Computed values

At the r2SCAN+rVV10 level, tricarbonyl(trimethylenemethane)ruthenium adsorbed on a full inhibitor layer of butanoic acid (bound by nPrCOOH + OH* → C4H7O2* + H2O; 0.7 per nm²) on methylated amorphous SiO2 (a model of SiOCH), with 2.8 Si-CH3 and 1.4 OH per nm² (1.45 nm² cell) (remark: not checked against measurements; one patch of a glass that a learned potential made; the slab may have a lower form) shows a molecular adsorption energy (negative if bound) of -0.57 eV.
According to HSE06-D3(BJ)//r2SCAN+rVV10, H2 adsorbed on amorphous Si3N4 with 4.3 NH2 and 4.3 NH per nm², carrying the product of Ru(chd)(CO)3 → Ru(chd)(CO)2* + CO (1.16 nm² surface unit cell) (remark: not checked against measurements; one patch of a glass that a learned potential made; the slab has a lower form) has a molecular adsorption energy (negative if bound) of -0.19 eV.